We ran r²SCAN on Sr2CoN2 [C2/m] and found that its maximum sphere-projected spin moment is 1.68 Bohr magnetons.

When AgMnAs2O7 [C2] is calculated with r²SCAN+U, the maximum sphere-projected spin moment is 3.48 Bohr magnetons.

When CsCrOsO6 [P312] is calculated with r²SCAN, the maximum sphere-projected spin moment is 1.98 Bohr magnetons.

When BiNiSbO6 [P4_2nm] is calculated with r²SCAN+U, the maximum sphere-projected spin moment is 1.71 Bohr magnetons and the ΔE (lowest non-altermagnetic order minus lowest altermagnetic order) is -9.7 meV per magnetic atom.

We ran r²SCAN on Cr3Ni3Rh2 [Immm] and found that its maximum sphere-projected spin moment is 2.67 Bohr magnetons.

When Zr2Mn5B4 [Fmmm] is calculated with r²SCAN, the maximum sphere-projected spin moment is 3.01 Bohr magnetons and the ΔE (lowest non-altermagnetic order minus lowest altermagnetic order) is -116 meV per magnetic atom.

We ran r²SCAN on V4CrAl3 [Pmmn] and found that its maximum sphere-projected spin moment is 2.64 Bohr magnetons.

We ran r²SCAN+U on Li4PuO5 [I4/m] and found that its maximum sphere-projected spin moment is 2.00 Bohr magnetons.

We ran r²SCAN+U on AmTiSiO5 [Cc] and found that its maximum sphere-projected spin moment is 5.66 Bohr magnetons, its average spin splitting in the highest 1 eV of occupied states is 0.017 eV and its mean spin splitting ⟨ΔEs⟩ of the empty bands (lowest 1 eV) is 0.025 eV.

We ran r²SCAN on Sc2NiIr5B2 [P4/mbm] and found that its maximum sphere-projected spin moment is 1.03 Bohr magnetons and its ΔE (lowest non-altermagnetic order minus lowest altermagnetic order) is -51 meV per magnetic atom.

We ran r²SCAN+U on FeGeF4 [Pmn2_1] and found that its maximum sphere-projected spin moment is 3.37 Bohr magnetons, its average spin splitting in the highest 1 eV of occupied states is 0.012 eV, its mean spin splitting ⟨ΔEs⟩ of the empty bands (lowest 1 eV) is 0.029 eV and its ΔE (lowest non-altermagnetic order minus lowest altermagnetic order) is 0.2 meV per magnetic atom.

We ran r²SCAN on CoSF [P2/m] and found that its maximum sphere-projected spin moment is 2.52 Bohr magnetons.

When Pb2US4Br [C2/m] is calculated with r²SCAN+rVV10, the maximum sphere-projected spin moment is 1.20 Bohr magnetons.

We ran r²SCAN on Y2Co2Sn [C2/c] and found that its maximum sphere-projected spin moment is 1.47 Bohr magnetons, its average spin splitting in the highest 1 eV of occupied states is 0.082 eV, its mean spin splitting ⟨ΔEs⟩ of the empty bands (lowest 1 eV) is 0.13 eV, its highest degree of spin polarisation of an electric current is 63 % and its ΔE (lowest non-altermagnetic order minus lowest altermagnetic order) is 21 meV per magnetic atom.

We ran r²SCAN+U on FrCoAlF6 [Imma] and found that its maximum sphere-projected spin moment is 2.64 Bohr magnetons, its average spin splitting in the highest 1 eV of occupied states is 0.002 eV, its mean spin splitting ⟨ΔEs⟩ of the empty bands (lowest 1 eV) is 0.00 eV and its ΔE (lowest non-altermagnetic order minus lowest altermagnetic order) is 0.1 meV per magnetic atom.

We ran r²SCAN on Y8Ni2S [C2/m] and found that its maximum sphere-projected spin moment is 0.14 Bohr magnetons.

When Zr6Fe2Al [Immm] is calculated with r²SCAN, the maximum sphere-projected spin moment is 1.92 Bohr magnetons.

We ran r²SCAN+U on YAgNiF6 [P-31c] and found that its maximum sphere-projected spin moment is 1.75 Bohr magnetons.

We ran r²SCAN on Li4MnH6 [Im-3m] and found that its maximum sphere-projected spin moment is 0.76 Bohr magnetons.

When Co4PdGa5 [P4/mmm] is calculated with r²SCAN, the maximum sphere-projected spin moment is 0.91 Bohr magnetons.

When MoFeSi [Pnma] is calculated with r²SCAN, the maximum sphere-projected spin moment is 2.43 Bohr magnetons and the ΔE (lowest non-altermagnetic order minus lowest altermagnetic order) is -3.0 meV per magnetic atom.

We ran r²SCAN on Ag3OsBr2F6 [C2/m] and found that its maximum sphere-projected spin moment is 1.38 Bohr magnetons.

We ran r²SCAN+U+rVV10 on RbNiBr3 [P6_3/mmc] and found that its maximum sphere-projected spin moment is 1.62 Bohr magnetons and its ΔE (lowest non-altermagnetic order minus lowest altermagnetic order) is -2.7 meV per magnetic atom.

When Ba3Bi2RuO9 [P-3c1] is calculated with r²SCAN, the maximum sphere-projected spin moment is 1.63 Bohr magnetons and the ΔE (lowest non-altermagnetic order minus lowest altermagnetic order) is -7.1 meV per magnetic atom.